Calculated properties

SCAN+rVV10 run on boron nitride (space group P-6m2), +0.5% axial strain in the [0001] direction finished: strain energy = -0.026 meV atom⁻¹, tension-positive uniaxial stress = 0.198 GPa
PBEsol+D3(BJ) run on RbNaMgO2 (space group C2/c), +3% biaxial strain in the (001) plane finished: strain energy = 8.506 meV atom⁻¹, average in-plane stress (σxx + σyy)/2 (tensile > 0) = 3.027 GPa
GGA-PBEsol run on CaMg2CdO4 (space group Cmmm), ε_biax = +3% in the (001) plane finished: strain energy = 16.96 meV atom⁻¹, average in-plane stress (σxx + σyy)/2 (tensile > 0) = 7.539 GPa
PET-MAD-S 1.6 (machine-learned potential) run on tellurium dioxide (space group Fdd2), ε_biax = +3% in the (001) plane finished: strain energy = 9.871 meV atom⁻¹, average in-plane stress (σxx + σyy)/2 (tensile > 0) = 3.232 GPa
SevenNet-l3i5 (machine-learned potential) run on La2Ag2O5 (space group C2/m), ε_biax = -3% in the (100) plane finished: strain energy = 16.09 meV atom⁻¹, average in-plane stress (σxx + σyy)/2 (tensile > 0) = -5.722 GPa
PET-MAD-S 1.6 (machine-learned potential) run on AuLiCuPSe4 (space group I-4), uniaxial strain ∥ [001]: +1.5%, transverse dimensions constant finished: strain energy = 0.973 meV atom⁻¹, tension-positive uniaxial stress = 0.914 GPa
GFN1-xTB (tight binding) run on GeSi5N8 (space group F-43m), -1.6% axial strain in the [111] direction finished: strain energy = 3.387 meV atom⁻¹, tension-positive uniaxial stress = -7.379 GPa
LDA run on wurtzite beryllium oxide (space group P63mc), ε_biax = -0.75% in the (11-20) plane finished: strain energy = 1.316 meV atom⁻¹, average in-plane stress (σxx + σyy)/2 (tensile > 0) = -3.899 GPa
r²SCAN run on HgZnSTe (space group I212121), +0.75% axial strain in the [001] direction finished: strain energy = 0.164 meV atom⁻¹, tension-positive uniaxial stress = 0.261 GPa
MACE-MPA-0 (machine-learned potential) run on Ga2SbS4 (space group I4/m), (001)-plane biaxial strain: +2.4%, cell clamped out of plane finished: strain energy = 2.421 meV atom⁻¹, average in-plane stress (σxx + σyy)/2 (tensile > 0) = 0.580 GPa
SevenNet-l3i5 (machine-learned potential) run on VFe4AlSi2 (space group R-3m), -0.75% biaxial strain in the (10-10) plane finished: strain energy = 1.370 meV atom⁻¹, average in-plane stress (σxx + σyy)/2 (tensile > 0) = -2.642 GPa
GGA-PBEsol run on Cd3Zn3S2Te4 (space group Cm), ε_biax = +0.5% in the (001) plane finished: strain energy = 0.392 meV atom⁻¹, average in-plane stress (σxx + σyy)/2 (tensile > 0) = 0.451 GPa
PET-MAD-S 1.6+D3(BJ) (machine-learned potential) run on Ga4Al4TeSe7 (space group P3m1), +2% axial strain in the [11-20] direction finished: strain energy = 2.583 meV atom⁻¹, tension-positive uniaxial stress = 1.619 GPa
GGA-PBEsol run on YAl3O6 (space group R3), +1.5% axial strain in the [0001] direction finished: strain energy = 1.830 meV atom⁻¹, tension-positive uniaxial stress = 4.068 GPa
r²SCAN run on Ba3SrO4 (space group Pm-3m), sheared by +1.5% between the [110] and [001] axes finished: strain energy = 0.544 meV atom⁻¹, τ = 0.571 GPa
r²SCAN+D3(BJ) run on InSiS3 (space group P-31m), ε_biax = -1% in the (0001) plane finished: strain energy = 2.294 meV atom⁻¹, average in-plane stress (σxx + σyy)/2 (tensile > 0) = -1.714 GPa
r²SCAN+D3(BJ)-ATM run on cubic BaZrO3 (space group Pm-3m), +3% shear strain between [110] and [001] finished: strain energy = 3.809 meV atom⁻¹, τ = 2.753 GPa
r²SCAN run on magnesium oxide (space group P3m1), sheared by +1.2% between the [1-100] and [11-20] axes finished: strain energy = 0.257 meV atom⁻¹, τ = 0.580 GPa
r²SCAN run on BaHfP2O8 (space group P-3m1), +0.75% biaxial strain in the (0001) plane finished: strain energy = 1.229 meV atom⁻¹, average in-plane stress (σxx + σyy)/2 (tensile > 0) = 1.737 GPa
GGA-PBEsol run on rhombohedral LAO (space group R-3c), +2.4% axial strain in the [1-100] direction finished: strain energy = 5.333 meV atom⁻¹, tension-positive uniaxial stress = 6.878 GPa
SevenNet-l3i5 (machine-learned potential) run on NiPtAl2 (space group P4/mmm), -1.6% uniaxial strain along [001] (remark: doubtful: it relaxed to a cell whose proportions differ from the given one's by over 8%) finished: strain energy = 0.901 meV atom⁻¹, tension-positive uniaxial stress = -1.280 GPa
PET-OMat-S+D3(BJ) (machine-learned potential) run on CsK3H4 (space group I4/mmm), ε_biax = +1.6% in the (001) plane finished: strain energy = 1.263 meV atom⁻¹, average in-plane stress (σxx + σyy)/2 (tensile > 0) = 0.497 GPa
r²SCAN run on TeS (space group P1), ε_biax = -1% in the (001) plane (remark: doubtful: it relaxed to a cell whose proportions differ from the given one's by over 8%) finished: strain energy = 0.307 meV atom⁻¹, average in-plane stress (σxx + σyy)/2 (tensile > 0) = -0.157 GPa
vdW-DF3-opt2 run on Ge3Si (space group Pmma), +3% biaxial strain in the (010) plane finished: strain energy = 17.43 meV atom⁻¹, average in-plane stress (σxx + σyy)/2 (tensile > 0) = 3.991 GPa
PET-OMAD-S (machine-learned potential) run on Cs2NaIrCl6 (space group Fm-3m), -0.8% axial strain in the [110] direction finished: strain energy = 0.157 meV atom⁻¹, tension-positive uniaxial stress = -0.246 GPa
GGA-PBEsol run on alpha-GeTe (space group R3m), +2% uniaxial strain along [11-20] finished: strain energy = 2.484 meV atom⁻¹, tension-positive uniaxial stress = 1.531 GPa
SevenNet-0 (machine-learned potential) run on CdSn2As2 (space group R-3m), sheared by +1.5% between the [11-20] and [1-100] axes finished: strain energy = 0.215 meV atom⁻¹, τ = 0.200 GPa
PET-MAD-S 1.6 (machine-learned potential) run on Rb3NbSeTe3 (space group R3m), (0001)-plane biaxial strain: +2.4%, cell clamped out of plane finished: strain energy = 3.503 meV atom⁻¹, average in-plane stress (σxx + σyy)/2 (tensile > 0) = 0.524 GPa
SCAN+rVV10 run on Al3InS6 (space group Cm), (001)-plane biaxial strain: +3%, cell clamped out of plane finished: strain energy = 11.12 meV atom⁻¹, average in-plane stress (σxx + σyy)/2 (tensile > 0) = 2.395 GPa
r²SCAN run on Mg3N2 (space group P63/mmc), +3% biaxial strain in the (0001) plane, other dimensions held finished: strain energy = 20.40 meV atom⁻¹, average in-plane stress (σxx + σyy)/2 (tensile > 0) = 8.291 GPa
r²SCAN+rVV10 run on BP (space group P-6m2), -1% uniaxial strain along [1-100] finished: strain energy = 2.010 meV atom⁻¹, tension-positive uniaxial stress = -3.908 GPa
BEEF-vdW run on MgMoN2 (space group P63/mmc), +2% uniaxial strain along [0001] finished: strain energy = 5.735 meV atom⁻¹, tension-positive uniaxial stress = 9.470 GPa